Within harmonic transition-state theory on RPBE//rev-vdW-DF2, the reaction Ti(cyclo[CCHCHCHCHCH])(C6H6)* → Ti(C6H6)* + cyclo[CCHCHCHCHCH]* on Si-terminated C54-TiSi2(111) (remark: the saddle has no imaginary mode on a rigid slab) is found to have a decadic logarithm of the forward rate coefficient in s⁻¹ at 200 °C of 10.7, a decadic logarithm of the forward rate coefficient in s⁻¹ at 300 °C of 11.0, a decadic logarithm of the forward rate coefficient in s⁻¹ at 400 °C of 11.2 and a log10 of the backward rate constant in site⁻¹ s⁻¹ at 300 °C and unit coverages of 0.8.

Within harmonic transition-state theory on rev-vdW-DF2, SiI(CH₃)₃(ads) → SiI(CH₃)₂(ads) + CH₃(ads) on Mo(110) (remark: this method missed its lab check on barriers; the path may rise further; only an estimate, as no saddle converged; further bonds break past the saddle) is found to have a decadic logarithm of the forward rate coefficient in s⁻¹ at 200 °C of 7.1, a decadic logarithm of the forward rate coefficient in s⁻¹ at 300 °C of 8.2, a decadic logarithm of the forward rate coefficient in s⁻¹ at 400 °C of 8.9 and a base-10 logarithm of the reactive sticking coefficient at 300 °C of 0.0.

Within harmonic transition-state theory on RPBE//rev-vdW-DF2, the reaction CH3CH* → CH2CH* + H* on Ru(10-11) is found to have a decadic logarithm of the forward rate coefficient in s⁻¹ at 200 °C of 7.8, a decadic logarithm of the forward rate coefficient in s⁻¹ at 300 °C of 8.6, a decadic logarithm of the forward rate coefficient in s⁻¹ at 400 °C of 9.2 and a log10 of the backward rate constant in site⁻¹ s⁻¹ at 300 °C and unit coverages of 7.8.

Within harmonic transition-state theory on rev-vdW-DF2, CH₄(ads) → CH₃(ads) + H(ads) on Al-terminated γ-TiAl(110) (remark: this method missed its lab check on barriers) is found to have a decadic logarithm of the forward rate coefficient in s⁻¹ at 200 °C of -4.1, a decadic logarithm of the forward rate coefficient in s⁻¹ at 300 °C of -1.6, a decadic logarithm of the forward rate coefficient in s⁻¹ at 400 °C of 0.1 and a base-10 logarithm of the reactive sticking coefficient at 300 °C of -13.2.

the bond-breaking step N₂H₄* → NH₂NH* + hydrogen adatom on rhodium (111) with a preadsorbed CH₂CHCH₂ density of 3.0 nm⁻² (surface cell area 1.01 nm²) was studied in harmonic transition-state theory on rev-vdW-DF2 (remark: this method missed its lab check on clean surfaces' barriers), where its decadic logarithm of the forward rate coefficient in s⁻¹ at 200 °C equals 7.1, its decadic logarithm of the forward rate coefficient in s⁻¹ at 300 °C equals 8.0, its decadic logarithm of the forward rate coefficient in s⁻¹ at 400 °C equals 8.6 and its log10 of the backward rate constant in site⁻¹ s⁻¹ at 300 °C and unit coverages equals 4.1.

Within harmonic transition-state theory on r2SCAN+rVV10//rev-vdW-DF2, c-C5(ads) → CCCCC(ads) on Ir(211) (ring-C5: a ring of bare carbon atoms) (remark: the same calculation in rev-vdW-DF2 missed its lab check on barriers) is found to have a decadic logarithm of the forward rate coefficient in s⁻¹ at 200 °C of 7.0, a decadic logarithm of the forward rate coefficient in s⁻¹ at 300 °C of 8.1, a decadic logarithm of the forward rate coefficient in s⁻¹ at 400 °C of 8.9 and a log10 k_r (s⁻¹) for the reverse reaction at 300 °C of -6.1.

AlCl₂(ads) → AlCl(ads) + Cl(ads) on Al-terminated θ-phase CuAl₂(001) was studied in harmonic transition-state theory on r2SCAN+rVV10//rev-vdW-DF2 (remark: the same calculation in rev-vdW-DF2 missed its lab check on barriers), where its decadic logarithm of the forward rate coefficient in s⁻¹ at 200 °C equals 6.9, its decadic logarithm of the forward rate coefficient in s⁻¹ at 300 °C equals 8.0, its decadic logarithm of the forward rate coefficient in s⁻¹ at 400 °C equals 8.7 and its log10 of the backward rate constant in site⁻¹ s⁻¹ at 300 °C and unit coverages equals 10.6.

the H-transfer step from adsorbed H₂O to the Cu(111) surface, H₂O* → OH* + H* was studied in harmonic transition-state theory on r2SCAN+rVV10//rev-vdW-DF2 (remark: the same calculation in rev-vdW-DF2 missed its lab check on barriers), where its decadic logarithm of the forward rate coefficient in s⁻¹ at 200 °C equals 1.9, its decadic logarithm of the forward rate coefficient in s⁻¹ at 300 °C equals 3.7, its decadic logarithm of the forward rate coefficient in s⁻¹ at 400 °C equals 5.0, its log10 of the backward rate constant in site⁻¹ s⁻¹ at 300 °C and unit coverages equals 2.2 and its base-10 logarithm of the reactive sticking coefficient at 300 °C equals -7.1.

Within harmonic transition-state theory on r2SCAN+rVV10//rev-vdW-DF2, the reaction SiH₃SiH₂SiH₂* → SiH₃SiH₂* + SiH₂* on Si-terminated MnP-type RhSi(011) (axes b < a < c) (remark: the same calculation in rev-vdW-DF2 missed its lab check on barriers; the saddle has no imaginary mode on a rigid slab) is found to have a decadic logarithm of the forward rate coefficient in s⁻¹ at 200 °C of 5.8, a decadic logarithm of the forward rate coefficient in s⁻¹ at 300 °C of 7.1 and a decadic logarithm of the forward rate coefficient in s⁻¹ at 400 °C of 8.1.

the elementary step Ti(NH₂)Br* → Ti(NH)Br* + H* at the N/Ti-terminated (100) surface of TiN was studied in harmonic transition-state theory on r2SCAN+rVV10//rev-vdW-DF2 (remark: the same calculation in rev-vdW-DF2 missed its lab check on barriers; the barrier may be too low, as DFT didn't follow the whole path), where its decadic logarithm of the forward rate coefficient in s⁻¹ at 200 °C equals 5.2, its decadic logarithm of the forward rate coefficient in s⁻¹ at 300 °C equals 6.6, its decadic logarithm of the forward rate coefficient in s⁻¹ at 400 °C equals 7.5 and its log10 of the backward rate constant in site⁻¹ s⁻¹ at 300 °C and unit coverages equals 9.5.

the CH₃C(CH₂)CCH_ads → CH₂C(CH₂)CCH_ads + H_ads step on the Ru/Si-terminated surface of CsCl-type RuSi(110) was studied in harmonic transition-state theory on RPBE//rev-vdW-DF2, where its decadic logarithm of the forward rate coefficient in s⁻¹ at 200 °C equals 0.8, its decadic logarithm of the forward rate coefficient in s⁻¹ at 300 °C equals 2.9, its decadic logarithm of the forward rate coefficient in s⁻¹ at 400 °C equals 4.5, its log10 of the backward rate constant in site⁻¹ s⁻¹ at 300 °C and unit coverages equals 9.6 and its base-10 logarithm of the reactive sticking coefficient at 300 °C equals -9.0.

Within harmonic transition-state theory on r2SCAN+rVV10//rev-vdW-DF2, the reaction MoH* + H* → Mo* + H2* on Mo/N-terminated β-Mo2N(001) (remark: the same calculation in rev-vdW-DF2 missed its lab check on barriers; only an estimate, as no saddle converged) is found to have a log10 of the forward rate constant in site⁻¹ s⁻¹ at 200 °C and unit coverages of 3.0, a log10 of the forward rate constant in site⁻¹ s⁻¹ at 300 °C and unit coverages of 4.7, a log10 of the forward rate constant in site⁻¹ s⁻¹ at 400 °C and unit coverages of 6.0 and a log10 of the backward rate constant in site⁻¹ s⁻¹ at 300 °C and unit coverages of 10.6.

the reaction Al(N(CH3)2)3Cl* → Al(N(CH3)2)2Cl* + N(CH3)2* on Al/Co-terminated CoAl(110) was studied in harmonic transition-state theory on RPBE//rev-vdW-DF2 (remark: the program warned about an electronic state), where its decadic logarithm of the forward rate coefficient in s⁻¹ at 200 °C equals 7.1, its decadic logarithm of the forward rate coefficient in s⁻¹ at 300 °C equals 8.0, its decadic logarithm of the forward rate coefficient in s⁻¹ at 400 °C equals 8.6 and its log10 of the backward rate constant in site⁻¹ s⁻¹ at 300 °C and unit coverages equals -1.8.

Within harmonic transition-state theory on RPBE//rev-vdW-DF2, *SiHI₃ → *SiHI₂ + *I on NbSi₂(10-12) (Si-terminated) (remark: an adsorbate has partly split; the barrier may be too low, as DFT didn't follow the whole path) is found to have a decadic logarithm of the forward rate coefficient in s⁻¹ at 200 °C of 11.3, a decadic logarithm of the forward rate coefficient in s⁻¹ at 300 °C of 11.5 and a decadic logarithm of the forward rate coefficient in s⁻¹ at 400 °C of 11.7.

Within harmonic transition-state theory on RPBE//rev-vdW-DF2, the reaction N(CH3)2* + NH3* → HN(CH3)2* + NH2* on N-terminated ε-TaN(10-11) is found to have a log10 of the forward rate constant in site⁻¹ s⁻¹ at 200 °C and unit coverages of 0.6, a log10 of the forward rate constant in site⁻¹ s⁻¹ at 300 °C and unit coverages of 2.6, a log10 of the forward rate constant in site⁻¹ s⁻¹ at 400 °C and unit coverages of 4.0 and a log10 of the backward rate constant in site⁻¹ s⁻¹ at 300 °C and unit coverages of 1.1.

SiHBr(ads) → SiH(ads) + Br(ads) on Si-terminated tetragonal MoSi₂(112) was studied in harmonic transition-state theory on optB88-vdW//rev-vdW-DF2 (remark: the same calculation in rev-vdW-DF2 missed its lab check on barriers), where its decadic logarithm of the forward rate coefficient in s⁻¹ at 200 °C equals 10.7, its decadic logarithm of the forward rate coefficient in s⁻¹ at 300 °C equals 11.0 and its decadic logarithm of the forward rate coefficient in s⁻¹ at 400 °C equals 11.2.

Within harmonic transition-state theory on RPBE//rev-vdW-DF2, the reaction CH2C* → CH2* + C* on Si-terminated tetragonal WSi2(112) (remark: the surface itself rearranges; the saddle has no imaginary mode on a rigid slab; the saddle is mainly another motion than the bond's breaking) is found to have a decadic logarithm of the forward rate coefficient in s⁻¹ at 200 °C of 0.9, a decadic logarithm of the forward rate coefficient in s⁻¹ at 300 °C of 3.0, a decadic logarithm of the forward rate coefficient in s⁻¹ at 400 °C of 4.5 and a log10 of the backward rate constant in site⁻¹ s⁻¹ at 300 °C and unit coverages of 7.8.

the reaction of adsorbed Al(N(CH₃)₂)3 with adsorbed ScBr₃ to give adsorbed Al(N(CH₃)₂)3Br and ScBr₂ on the Al/Sc-terminated (111) surface of Al₃Sc was studied in harmonic transition-state theory on r2SCAN+rVV10//rev-vdW-DF2 (remark: the same calculation in rev-vdW-DF2 missed its lab check on barriers), where its log10 of the forward rate constant in site⁻¹ s⁻¹ at 200 °C and unit coverages equals -1.9, its log10 of the forward rate constant in site⁻¹ s⁻¹ at 300 °C and unit coverages equals 0.5, its log10 of the forward rate constant in site⁻¹ s⁻¹ at 400 °C and unit coverages equals 2.3 and its log10 of the backward rate constant in site⁻¹ s⁻¹ at 300 °C and unit coverages equals 10.6.

Within harmonic transition-state theory on rev-vdW-DF2, *MoCl₅ → *MoCl₄ + *Cl on Mo₃Si(110) (Si-terminated) (remark: this method missed its lab check on barriers; the saddle has no imaginary mode on a rigid slab; it probably has a faster way to split) is found to have a decadic logarithm of the forward rate coefficient in s⁻¹ at 200 °C of 10.9, a decadic logarithm of the forward rate coefficient in s⁻¹ at 300 °C of 11.2, a decadic logarithm of the forward rate coefficient in s⁻¹ at 400 °C of 11.5, a log10 of the backward rate constant in site⁻¹ s⁻¹ at 300 °C and unit coverages of 7.1 and a base-10 logarithm of the reactive sticking coefficient at 300 °C of 0.0.

Within harmonic transition-state theory on RPBE//rev-vdW-DF2, the reaction Ni(dmap)2* → Ni(CH3N(CH3)CH2C(CH3)O)(dmap)* + H* on Ni-terminated δ-Ni2Si(100) (axes b < a < c) (dmap: 1-dimethylamino-2-propoxide) (remark: the barrier may be too low, as DFT didn't follow the whole path) is found to have a decadic logarithm of the forward rate coefficient in s⁻¹ at 200 °C of 1.3, a decadic logarithm of the forward rate coefficient in s⁻¹ at 300 °C of 3.3, a decadic logarithm of the forward rate coefficient in s⁻¹ at 400 °C of 4.8, a log10 of the backward rate constant in site⁻¹ s⁻¹ at 300 °C and unit coverages of -0.5 and a base-10 logarithm of the reactive sticking coefficient at 300 °C of -12.6.

Within harmonic transition-state theory on optB88-vdW//rev-vdW-DF2, the reaction CH* → C* + H* on Co/Si-terminated CoSi2(110) (remark: the same calculation in rev-vdW-DF2 missed its lab check on barriers) is found to have a decadic logarithm of the forward rate coefficient in s⁻¹ at 200 °C of -4.6, a decadic logarithm of the forward rate coefficient in s⁻¹ at 300 °C of -1.4, a decadic logarithm of the forward rate coefficient in s⁻¹ at 400 °C of 0.8 and a log10 of the backward rate constant in site⁻¹ s⁻¹ at 300 °C and unit coverages of 5.8.